DFT results

AuCuGe2 (P-3m1)
functional: PET-MAD-S 1.6 (machine-learned potential)
Hill shear modulus: 31.37 GPa
E_Hill: 85.44 GPa
elastic stiffness constant C11: 134.0 GPa
elastic stiffness constant C12: 92.06 GPa
elastic stiffness constant C13: 66.93 GPa
elastic stiffness constant C33: 214.8 GPa